{"compound": "amorphous Al₂O₃ with 7.2 OH/nm²", "system": "MoO2Cl2 adsorbed on a full inhibitor layer of 1-octanethiol (bound by OctSH + OH* → C8H17S* + H2O; 4.5 per nm²), less one molecule per cell,, 1.11 nm² cell, gas at 10 Pa", "method": "transition-state theory on HSE06-D3(BJ)//r2SCAN+rVV10", "remark": "not checked against measurements; one patch of a glass that a learned potential made; the slab has a lower form; with estimated vibrations", "log10 of the equilibrium fractional coverage by the intact molecule, ignoring reactions (400 °C)": -4.3}
{"compound": "clean (0001) facet of Ru", "system": "MoO2Cl2 adsorbed on a full inhibitor layer of acetylacetone (enol) (bound by Hacac → C5H7O2* + ½ H2; 2.5 per nm²), 1.57 nm² cell, gas at 10 Pa", "method": "transition-state theory on optB88-vdW//r2SCAN+rVV10", "remark": "not checked against measurements; with estimated vibrations", "log10 of the equilibrium fractional coverage by the intact molecule, ignoring reactions (400 °C)": -6.7}
{"compound": "clean (110) facet of Mo", "system": "bis(acetylacetonato)dioxomolybdenum adsorbed on a full inhibitor layer of (dimethylamino)trimethylsilane (bound by SiMe3(NMe2) → SiC5H14N* + ½ H2; 2.0 per nm²), less one molecule per cell,, 1.54 nm² cell, gas at 10 Pa", "method": "transition-state theory on r2SCAN+rVV10", "remark": "not checked against measurements; with estimated vibrations", "log10 of the equilibrium fractional coverage by the intact molecule, ignoring reactions (250 °C)": 0.0}
{"compound": "bare W(110)", "system": "pyridine adsorbed, 1.13 nm² cell, gas at 10 Pa", "method": "transition-state theory on rev-vdW-DF2//r2SCAN+rVV10", "remark": "this method missed its lab check on desorption", "log10 of the equilibrium fractional coverage by the intact molecule, ignoring reactions (250 °C)": 0.0}
{"compound": "amorphous WO₃ slab with a surface OH density of 4.1 per nm², modeling the native oxide on tungsten", "system": "bis(acetylacetonato)dioxomolybdenum adsorbed, 1.46 nm² cell, gas at 10 Pa", "method": "transition-state theory on ωB97M-V//r2SCAN+rVV10", "remark": "not checked against measurements; one patch of a glass that a learned potential made", "log10 of the equilibrium fractional coverage by the intact molecule, ignoring reactions (250 °C)": -2.9}
{"compound": "clean (111) facet of Cu", "system": "tetrakis(dimethylamido)hafnium adsorbed on a full inhibitor layer of 1,2,4-triazole (bound by triazole → C2H2N3* + ½ H2; 5.4 per nm²), 1.48 nm² cell, gas at 10 Pa", "method": "transition-state theory on rev-vdW-DF2//r2SCAN+rVV10", "remark": "not checked against measurements; with estimated vibrations", "log10 of the equilibrium fractional coverage by the intact molecule, ignoring reactions (250 °C)": -2.1}
{"compound": "dried amorphous SiO2, with strained, exposed Si and 1.4 free OH per nm²", "system": "Si3H8 adsorbed, 1.45 nm² cell, gas at 10 Pa", "method": "transition-state theory on rev-vdW-DF2//r2SCAN+rVV10", "remark": "not checked against measurements; one patch of a glass that a learned potential made; the slab has a lower form", "log10 of the equilibrium fractional coverage by the intact molecule, ignoring reactions (250 °C)": -8.8}
{"compound": "a-Si₃N₄ surface bearing 4.3 NH₂ groups and 4.3 NH groups per nm²", "system": "pinacolborane adsorbed, 1.16 nm² cell, gas at 10 Pa", "method": "transition-state theory on ωB97M-V//r2SCAN+rVV10", "remark": "not checked against measurements; one patch of a glass that a learned potential made; the slab has a lower form", "log10 of the equilibrium fractional coverage by the intact molecule, ignoring reactions (250 °C)": -5.5}
{"compound": "bare TiN(100)", "system": "RuO4 adsorbed on a full inhibitor layer of butylamine (bound by BuNH2 → C4H10N* + ½ H2; 5.6 per nm²), 1.78 nm² cell, gas at 10 Pa", "method": "transition-state theory on r2SCAN+rVV10", "remark": "not checked against measurements; with estimated vibrations", "log10 of the equilibrium fractional coverage by the intact molecule, ignoring reactions (250 °C)": 0.0}
{"compound": "amorphous HfO₂ with 6.7 OH/nm²", "system": "(cyclopentadienyl)tris(dimethylamido)zirconium adsorbed, 1.19 nm² cell, gas at 10 Pa", "method": "transition-state theory on HSE06-D3(BJ)//r2SCAN+rVV10", "remark": "not checked against measurements; includes a rearrangement of the surface; one patch of a glass that a learned potential made", "log10 of the equilibrium fractional coverage by the intact molecule, ignoring reactions (250 °C)": -2.5}
{"compound": "Cu₂O(100) with a bridging OH density of 5.6 nm⁻², as a model of the native oxide on Cu", "system": "bis(cyclopentadienyl)dihydridomolybdenum adsorbed, 1.43 nm² cell, gas at 10 Pa", "method": "transition-state theory on rev-vdW-DF2//r2SCAN+rVV10", "remark": "not checked against measurements", "log10 of the equilibrium fractional coverage by the intact molecule, ignoring reactions (250 °C)": -5.7}
{"compound": "amorphous Ta₂O₅ with 4.7 OH/nm²", "system": "MoO2Br2 adsorbed, 1.27 nm² cell, gas at 10 Pa", "method": "transition-state theory on r2SCAN+rVV10", "remark": "not checked against measurements; includes a surface proton's move; one patch of a glass that a learned potential made; the slab has a lower form", "log10 of the equilibrium fractional coverage by the intact molecule, ignoring reactions (250 °C)": -0.4}
{"compound": "amorphous TiO₂ with 4.1 OH/nm²", "system": "tetrakis(dimethylamido)hafnium adsorbed on a full inhibitor layer of aniline (bound by aniline + OH* → C6H6N* + H2O; 2.7 per nm²), less one molecule per cell,, 1.46 nm² cell, gas at 10 Pa", "method": "transition-state theory on HSE06-D3(BJ)//r2SCAN+rVV10", "remark": "not checked against measurements; one patch of a glass that a learned potential made; with estimated vibrations", "log10 of the equilibrium fractional coverage by the intact molecule, ignoring reactions (250 °C)": 0.0}
{"compound": "amorphous MoO₃ surface bearing 4.1 OH groups per square nanometer, a model of the native oxide on Mo metal", "system": "tetrakis(dimethylamido)hafnium adsorbed on a full inhibitor layer of (dimethylamino)trimethylsilane (bound by SiMe3(NMe2) + H* → SiC3H9* + C2H7N; 2.7 per nm²), less one molecule per cell,, 1.46 nm² cell, gas at 10 Pa", "method": "transition-state theory on r2SCAN+rVV10", "remark": "not checked against measurements; one patch of a glass that a learned potential made; with estimated vibrations", "log10 of the equilibrium fractional coverage by the intact molecule, ignoring reactions (250 °C)": -2.1}
{"compound": "hydroxylated monoclinic ZrO2(-111), with 4.5 bridging OH per nm²", "system": "tricarbonyl(1,3-cyclohexadiene)ruthenium adsorbed, 1.33 nm² cell, gas at 10 Pa", "method": "transition-state theory on ωB97M-V//r2SCAN+rVV10", "remark": "not checked against measurements", "log10 of the equilibrium fractional coverage by the intact molecule, ignoring reactions (250 °C)": -6.4}
{"compound": "bare Pt(111)", "system": "MoO2Cl2 adsorbed on a full inhibitor layer of acetylacetone (enol) (bound by Hacac → C5H7O2* + ½ H2; 2.4 per nm²), 1.67 nm² cell, gas at 10 Pa", "method": "transition-state theory on rev-vdW-DF2//r2SCAN+rVV10", "remark": "not checked against measurements; with estimated vibrations", "log10 of the equilibrium fractional coverage by the intact molecule, ignoring reactions (400 °C)": -9.2}
{"compound": "Si0.5Ge0.5(100)-(2×1), with one Cl on each dimer atom", "system": "SiH2Cl2 adsorbed, 1.22 nm² cell, gas at 10 Pa", "method": "transition-state theory on r2SCAN+rVV10", "remark": "not checked against measurements; one random arrangement of the alloy", "log10 of the equilibrium fractional coverage by the intact molecule, ignoring reactions (250 °C)": -9.8}
{"compound": "Si(100)-(2×1) with two H per dimer, one on each dimer atom", "system": "SiCl4 adsorbed, 1.18 nm² cell, gas at 10 Pa", "method": "transition-state theory on rev-vdW-DF2//r2SCAN+rVV10", "remark": "not checked against measurements", "log10 of the equilibrium fractional coverage by the intact molecule, ignoring reactions (250 °C)": -9.6}
{"compound": "θ-TaN(0001), with a full layer of NH in the places of the next N", "system": "H2 adsorbed, 0.89 nm² cell, gas at 10 Pa", "method": "transition-state theory on r2SCAN+rVV10", "remark": "not checked against measurements", "log10 of the equilibrium fractional coverage by the intact molecule, ignoring reactions (250 °C)": -7.8}